When Ag at an interstitial site (Ag_i) in hawleyite (cadmium monosulfide) (with the pure elements as reservoirs) is calculated with rev-vdW-DF2 with HSE06 band edges (remark: a lower state may be missing; not checked against measurements), the formation energy with Fermi level in mid gap is 0.79 eV and the most stable charge with Fermi level in mid gap is 1 e.
When a Ba substitutional on Al (Ba_Al) in InAlP2 (P-4m2, #115) (with the pure elements as reservoirs) is calculated with rev-vdW-DF2 with HSE06 band edges (remark: not converged with the cell's size; not checked against measurements), the formation energy with Fermi level in mid gap is 1.49 eV and the most stable charge with Fermi level in mid gap is -1 e.
When a Pt substitutional on Mg (Pt_Mg) in MgZnO2 (Pmc21, #26) (an ordered alloy, with the pure elements as reservoirs) is calculated with rev-vdW-DF2 with HSE06 band edges (remark: not checked against measurements), the formation energy with Fermi level in mid gap is 7.68 eV and the most stable charge with Fermi level in mid gap is 1 e.
When a Mn substitutional on Sr (Mn_Sr) in Aurivillius-phase strontium bismuth tantalum oxide (Cmc21, #36) (with the pure elements as reservoirs) is calculated with HSE06 (remark: a hybrid suits this metal reservoir poorly; not checked against measurements), the formation energy with Fermi level in mid gap is 3.13 eV, the most stable charge with Fermi level in mid gap is 0.00 e, the formation energy with Fermi level at valence band top (charge +3) is 0.41 eV, the formation energy with Fermi level at valence band top (charge +2) is 0.88 eV, the formation energy with Fermi level at valence band top (charge +1) is 1.53 eV and the formation energy with Fermi level at valence band top (charge 0) is 3.13 eV.
We ran HSE06 on a Rh substitutional on Pb (Rh_Pb) in lead zirconate titanate 50/50 (Pb2ZrTiO6) (R3m, #160) (on the 3a site with 9 O neighbours at a mean 2.77 Å, with the pure elements as reservoirs) (remark: a hybrid suits this metal reservoir poorly; not checked against measurements) and found that its formation energy with Fermi level in mid gap is 1.76 eV, its most stable charge with Fermi level in mid gap is -1 e, its formation energy with Fermi level at valence band top (charge +4) is -0.67 eV, its formation energy with Fermi level at valence band top (charge +3) is -0.33 eV, its formation energy with Fermi level at valence band top (charge +2) is 0.09 eV and its formation energy with Fermi level at valence band top (charge +1) is 0.55 eV.
We ran rev-vdW-DF2 with HSE06 band edges on a Nb substitutional on Ga (Nb_Ga) in gallium(III) antimonide (GaSb) (with the pure elements as reservoirs) (remark: an unsure finite-size correction; not checked against measurements) and found that its formation energy with Fermi level in mid gap is 2.49 eV and its most stable charge with Fermi level in mid gap is 0.00 e.
We ran HSE06 on a Rh substitutional on Al (Rh_Al) in GaAl3P4 (P-43m, #215) (an ordered alloy, with the pure elements as reservoirs) (remark: a hybrid suits this metal reservoir poorly; not checked against measurements) and found that its formation energy with Fermi level in mid gap is 2.23 eV, its most stable charge with Fermi level in mid gap is 0.00 e, its formation energy with Fermi level at valence band top (charge +2) is 1.26 eV, its formation energy with Fermi level at valence band top (charge +1) is 1.43 eV, its formation energy with Fermi level at valence band top (charge 0) is 2.23 eV and its formation energy with Fermi level at valence band top (charge -1) is 3.46 eV.
When an In substitutional on Zn (In_Zn) in Zn4SeS3 (P-43m, #215) (an ordered alloy, with the pure elements as reservoirs) is calculated with r2SCAN with HSE06 band edges (remark: not checked against measurements), the formation energy with Fermi level in mid gap is 0.64 eV and the most stable charge with Fermi level in mid gap is 1 e.
When a Sn substitutional on Al (Sn_Al) in Al8SbAs7 (F-43m, #216) (an ordered alloy, on the 16e site with 4 As neighbours at a mean 2.48 Å, with the pure elements as reservoirs) is calculated with HSE06 (remark: not checked against measurements), the formation energy with Fermi level in mid gap is 1.21 eV, the most stable charge with Fermi level in mid gap is 1 e, the formation energy with Fermi level at valence band top (charge +1) is 0.38 eV and the formation energy with Fermi level at valence band top (charge 0) is 2.00 eV.
We ran r2SCAN+rVV10 with HSE06 band edges on Cl at an interstitial site (Cl_i) in Al2SbAs (P-4m2, #115) (an ordered alloy, with the pure elements as reservoirs) (remark: a lower state may be missing; not checked against measurements) and found that its formation energy with Fermi level in mid gap is 0.45 eV and its most stable charge with Fermi level in mid gap is -1 e.
We ran HSE06 on an As substitutional on Sb (As_Sb) in stibnite diantimony trisulfide (Pnma, #62) (on the 4c site with 5 S neighbours at a mean 2.70 Å, with the pure elements as reservoirs) (remark: not checked against measurements) and found that its formation energy with Fermi level in mid gap is 0.40 eV, its most stable charge with Fermi level in mid gap is 0.00 e and its formation energy with Fermi level at valence band top (charge 0) is 0.40 eV.
When K at an interstitial site (K_i) in InAl7N8 (Cm, #8) (an ordered alloy, with the pure elements as reservoirs) is calculated with r2SCAN with HSE06 band edges (remark: a lower state may be missing; not checked against measurements), the formation energy with Fermi level in mid gap is 7.39 eV and the most stable charge with Fermi level in mid gap is 1 e.
When an Au substitutional on Ti (Au_Ti) in macedonite (lead(II) titanate) (with the pure elements as reservoirs) is calculated with HSE06 (remark: a hybrid suits this metal reservoir poorly; not checked against measurements), the formation energy with Fermi level in mid gap is 9.83 eV, the most stable charge with Fermi level in mid gap is -3 e, the formation energy with Fermi level at valence band top (charge +1) is 11.68 eV, the formation energy with Fermi level at valence band top (charge 0) is 11.91 eV, the formation energy with Fermi level at valence band top (charge -1) is 12.20 eV and the formation energy with Fermi level at valence band top (charge -3) is 14.51 eV.
We ran HSE06 on an Au substitutional on Ga (Au_Ga) in luzonite-type Ga3AlAs4 (an ordered alloy, with the pure elements as reservoirs) (remark: not checked against measurements) and found that its formation energy with Fermi level in mid gap is 2.31 eV, its most stable charge with Fermi level in mid gap is -2 e, its formation energy with Fermi level at valence band top (charge -1) is 3.17 eV and its formation energy with Fermi level at valence band top (charge -2) is 3.98 eV.
When a K substitutional on Al (K_Al) in YAG (yttrium aluminium garnet) (Ia-3d, #230) (on the 16a site with 6 O neighbours at a mean 1.92 Å, with the pure elements as reservoirs) is calculated with r2SCAN with HSE06 band edges (remark: a lower state may be missing; not converged with the cell's size; not checked against measurements), the formation energy with Fermi level in mid gap is 8.44 eV and the most stable charge with Fermi level in mid gap is -2 e.
We ran rev-vdW-DF2 with HSE06 band edges on interstitial Pd in ScAl7N8 (Cm) (an ordered alloy, with the pure elements as reservoirs) (remark: a lower state may be missing; not converged with the cell's size; not checked against measurements) and found that its formation energy with Fermi level in mid gap is 5.09 eV and its most stable charge with Fermi level in mid gap is 0.00 e.